Simulation summary

InGaZnO$_{4}$ (amorphous, quench rate = 270 K/ps), In atom (neighbours O at 2.15, 2.26, 2.30 and 2.31 Å; nearest metal Zn at 3.13 Å; 3.27 Å from the defect) with the most spin in its sphere at an O vacancy holding one H (charge 0; as H on metal; the missing O was bonded to 2 In and 1 Ga; nearest metals Ga at 1.7 Å, In at 2.3 Å, In at 3.3 Å, Ga at 3.5 Å and Zn at 3.7 Å) by r²SCAN (remark: not checked against measurements; a learned potential made the glass; this method's Ga and In couplings were 30 to 70% too small in two measured radicals; the isotropic part lacks core polarization; this form is never the stable one in HSE06) → ¹¹⁵In isotropic hyperfine coupling constant 7105 MHz, ¹¹⁵In HFCC (smallest-magnitude principal component) 7019 MHz, A$_{mid}$(¹¹⁵In) (hyperfine principal value of intermediate magnitude) 7027 MHz, principal ¹¹⁵In hyperfine coupling constant of greatest magnitude 7270 MHz